Calculated properties

| Compound | Theory | Static relative permittivity |
|---|---|---|
| Suzuki-type Li6MgBr8 | r2SCAN meta-GGA | 12 |